Simulation summary

| formula | symmetry | functional | volume-specific absorption cross-section σ_abs/V of a small sphere in H₂O (400–700 nm) [μm²/μm³] | volume-specific absorption cross-section σ_abs/V of a small sphere in H₂O (700–1350 nm) [μm²/μm³] |
|---|---|---|---|---|
| Mg-Cu compound MgCu5 | #65 | r²SCAN | 30 | 1.0 |